DFT results

When Ni4Zn3 in No. 139 is calculated with PET-OMat-S (machine-learned potential), the lowest optical phonon at the zone centre (negative if imaginary) is 67.06 cm⁻¹.

When Ti3NiS6 in No. 148 (uniaxially strained by +3% along [1-100], zero transverse strain) is calculated with DFT-PBEsol, the computed band gap is 0.00 eV. Measurements on unstrained Ni0.3333TiS2 (alloy) find a band gap of 0 eV (a metal, no gap).

We ran MACE-MPA-0 (machine-learned potential) on ZrAuAg in No. 107 and found that its volume is 19.1 Å³ per atom.

We ran MACE-MPA-0 (machine-learned potential) on Co8Pt in No. 139 and found that its bulk modulus is 209 GPa.

When carbon dioxide (CO2) in No. 60 is calculated with AFQMC, the cohesive energy is 5.697 eV/atom.

When antiperovskite Ti3InN (uniaxial [001] strain of -0.8%) is calculated with DFT-r2SCAN, the volume is 14.7 Å³ per atom.

When Cu6GeO8 in Fm-3m (at 6 GPa) is calculated with DFT-PBEsol, the density of states within about 0.4 eV of the Fermi level is 0.416 states/eV per atom.

We ran DFT-HSE06 on Rb2Sn2AsBi in No. 156 and found that its formation energy is -0.33 eV per atom.

We ran DFT-r2SCAN on orthorhombic perovskite cadmium metatitanate in No. 62 (uniaxial [001] strain of +1.6%) and found that its longest distance from Ti to its first shell of neighbours is 1.984 Å and its mean transverse strain is -0.472 %.

We ran DFT-PBEsol on Sr3PtIn3Sn2 in No. 189 (uniaxial [0001] strain of -0.5%) and found that its density of states within about 0.2 eV of the Fermi level is 0.382 states/eV per atom, its energy relative to the unstrained cell is 0.150 meV/atom and its uniaxial stress, positive in tension is -0.381 GPa.

When HfSnO4 in No. 115 is calculated with DFT-r2SCAN, the electron effective mass is 0.31 electron masses.

We ran DFT-r2SCAN on La2Fe2O3S2 in No. 139 (remark: doubtful: two programs disagree under PBEsol) and found that its spin polarisation near the Fermi level is -99.77 %.

We ran DFT-PBEsol on Sn2PbSi5 in Cmm2 and found that its computed band gap is 0.00 eV.

When neptunium phosphide (NpP) in No. 225 is calculated with PET-OMat-S (machine-learned potential), the bulk modulus is 64 GPa.

When C8H2Cl4O4 in No. 12 (6 GPa) is calculated with r2SCAN+rVV10, the computed band gap is 3.40 eV.

We ran DFT-r2SCAN on Mg5RhAg in No. 123 and found that its formation energy is -0.20 eV per atom.

We ran DFT-HSE06 on ZrVS2 in No. 51 (lattice parameters set to ZrTiS2 values) and found that its magnetic moment is 0.41 μB per atom.

We ran rev-vdW-DF2 on N in P63/mmc (at 1 GPa) and found that its electron effective mass is 1.52 electron masses.

We ran DFT-r2SCAN on potassium antimony hexafluoride (KSbF6) in No. 148 and found that its elastic constant C33 is 42.44 GPa, its elastic constant C44 is 9.14 GPa, its Poisson's ratio (Hill average) is 0.262, its longitudinal speed of sound in a polycrystal is 3.191 km/s, its transverse speed of sound in a polycrystal is 1.811 km/s and its elastic Debye temperature is 245.1 K.

When RbPbBi in No. 186 ((11-20) in-plane biaxial strain of +3%, no out-of-plane cell relaxation) is calculated with DFT-r2SCAN, the energy relative to the unstrained cell is 9.337 meV/atom and the mean in-plane stress, positive in tension is 1.101 GPa.

We ran r2SCAN+SOC on BaPdSn2 in No. 63 (remark: doubtful: it includes the strain energy of another functional's geometry) and found that its formation energy is -0.75 eV per atom.

We ran DFT-PBEsol on In6GaP7 in R3 and found that its elastic Debye temperature is 309.1 K and its hole mass (harmonic mean over directions) is 0.129 m_e.

We ran DFT-r2SCAN on hexagonal strontium nickelate in No. 194 and found that its electron effective mass is 1.37 electron masses.

When MgCuSTe in No. 123 is calculated with PBEsol+D3(BJ), the volume is 18.6 Å³ per atom.

When Ag2CdSiSe3Te in Cm (at 1 GPa) is calculated with DFT-r2SCAN, the volume is 26.5 Å³ per atom.

We ran PET-OMat-S+D3(BJ) (machine-learned potential) on Sn2Cd2Se3Te in No. 12 and found that its volume is 25.8 Å³ per atom.

When HfTiGe2O8 in I-4 (-1.6% biaxial strain in the (001) plane) is calculated with DFT-r2SCAN, the strain normal to the (001) plane is 1.547 %.

We ran DFT-PBEsol on TiPt8 in I4/mmm (+1% uniaxial strain along [001], other dimensions held) and found that its computed band gap is 0.00 eV.

When Ni3Sn-type Ni3In (uniaxially strained by -2.4% along [0001], zero transverse strain) is calculated with PET-OMat-S (machine-learned potential), the energy relative to the unstrained cell is 6.767 meV/atom and the uniaxial stress, positive in tension is -7.116 GPa.

We ran DFT-r2SCAN on Ag6ZnGa in No. 187 and found that its volume is 16.7 Å³ per atom.

We ran DFT-r2SCAN on Pb2SSe in No. 123 and found that its formation energy is -0.67 eV per atom.

We ran PET-OMAD-S (machine-learned potential) on NbIr2Al in No. 225 (remark: without LO-TO splitting) and found that its highest zone-center phonon is 274 cm⁻¹.